First-principles data

r2SCAN+rVV10 run on At2ClV in #63 finished: volume per atom = 33 Å3/atom
DFT (r2SCAN) run on zavaritskite (BiOF) in P4/nmm finished: formation energy per atom = -1.9 eV per atom
r2SCAN+rVV10 run on BaPdSe4Y2 in #63 finished: number of electrons in occupied 5p states per Ba atom = 6.0, occupied Ba 5p band centre relative to the VBM = -13.38 eV, number of electrons in occupied 4d states per Y atom = 1.9, number of electrons in occupied 4d states per Pd atom = 9.4, occupied Pd 4d band centre relative to the VBM = -2.30 eV, number of electrons in occupied 4p states per Se atom = 4.9
r2SCAN+rVV10 run on Ni2Se3V in #11 finished: mean net atomic charge of Ni from Bader analysis = 0.17 e, mean net atomic charge of V from Bader analysis = 1.32 e, mean net atomic charge of Se from Bader analysis = -0.55 e
DFT (r2SCAN) run on AlRhSc2 in #123 finished: unscreened free-carrier plasma energy ħω_p = 4.32 eV, minimum unscreened ħω_p over polarizations = 4.07 eV, lowest plasmon frequency = 13.57 eV, solar energy absorption of an opaque layer = 46 %, visible transmittance T_vis at a film thickness of 10 nm = 28 %, spectral width of the hyperbolic regime = 0.00 eV
DFT (r2SCAN) run on AsGaY2 in #63 finished: mean imaginary part of the interband dielectric function from 800 to 2500 nm = 10
DFT (r2SCAN) run on Nb3VW4 in #123 finished: mean net atomic charge of Nb from Bader analysis = 0.66 e, mean net atomic charge of V from Bader analysis = 0.76 e, mean net atomic charge of W from Bader analysis = -0.69 e
DFT (r2SCAN) run on AcCrLaN4 in #11 finished: effective mass of electrons = 1.60 m0
r2SCAN+rVV10 run on Na2NpTe4Y in #10 finished: first-neighbor distance r(Y–Te) = 3.09 Å, first-neighbor distance r(Np–Te) = 3.15 Å, first-neighbor distance r(Na–Te) = 3.20 Å
DFT (r2SCAN) run on double perovskite La2LiO6Ta finished: effective mass of electrons = 2.90 m0
DFT (r2SCAN) run on CaNi6P4 in #187 finished: formation energy per atom = -0.6 eV per atom
r2SCAN+rVV10 run on Bi in #59 finished: absorption cross section per particle volume (C_abs/V) for a small sphere immersed in water, 400 to 700 nm = 5.8 μm²/μm³, absorption cross section per particle volume (C_abs/V) for a small sphere immersed in water, 700 to 1350 nm = 1.3 μm²/μm³
DFT (r2SCAN) run on Ti6FeSi2 in P-62m finished: elastic stiffness constant C11 = 264 GPa, elastic stiffness constant C12 = 88.9 GPa, elastic stiffness constant C13 = 101 GPa, elastic stiffness constant C33 = 208 GPa, elastic stiffness constant C44 = 102 GPa
DFT (r2SCAN) run on Al8InSr5 in #166 finished: number of electrons in occupied 5s states per In atom = 1.2, indium 5s band centre (filled states only, Fermi level at zero) = -5.60 eV, number of electrons in occupied 5p states per In atom = 2.5, indium 5p band centre (filled states only, Fermi level at zero) = -2.46 eV, number of electrons in occupied 3p states per Al atom = 2.6, aluminum 3p band centre (filled states only, Fermi level at zero) = -2.39 eV
DFT (r2SCAN) run on AlFe3Nb2 in #194 finished: total magnetic moment per atom = 0.0 Bohr magnetons per atom
DFT (r2SCAN) run on TiCo6Ge6 in P6/mmm finished: d ln μ/d ln V of the magnetic moment μ = 2.14, bulk modulus of elasticity = 188 GPa